Simulation summary

Compound  Symmetry  System  Theory  Result
iridium (Ir)  Fm-3m, No. 225  substitutional Ar on the Ir site at the 1/2⟨110⟩ 60° dislocation, b = 1/2⟨110⟩, line direction ⟨110⟩, slip plane (111), defect spacing of 8.1 Å along the line  DFT-PBEsol  shortest interatomic distance to Ar at the core 2.65 Å; Löwdin charge on Ar at the dislocation core 0.25 e; separation between the most favourable binding site and the centre of the dislocation core 4.2 Å; ΔV/V (Voronoi) of its most favorable site in the clean core 8.2 %
aluminum (Al)  Fm-3m, No. 225  Ar solute substituting for Al at the edge dislocation with Burgers vector 1/2⟨110⟩, b = 1/2⟨110⟩, line direction ⟨112⟩, slip plane (111), defect spacing of 9.8 Å along the line  DFT-PBEsol  Ar nearest-neighbour distance in bulk 2.96 Å; Löwdin atomic charge on Ar (bulk) 0.34 e